Task: estimate the DFT (r2SCAN) result for the O-Zn pair (O_N–Zn_Al) in wurtzite aluminium nitride (defect charge of 0) (remark: such values missed their lab check).
Answer: initial-state N 1s binding-energy shift from the perfect crystal (mean over 2 atoms 2.5 Å from the defect's centre, the lower in value of 2 sorts there) -0.28 eV, initial-state N 1s binding-energy shift from the perfect crystal (one atom 2.5 Å from the defect's centre, the higher in value of 2 sorts there) -0.18 eV, initial-state N 1s binding-energy shift from the perfect crystal (mean over 2 atoms 3.6 Å from the defect's centre) 0.15 eV and initial-state N 1s binding-energy shift from the perfect crystal (mean over 2 atoms 3.9 Å from the defect's centre) 0.11 eV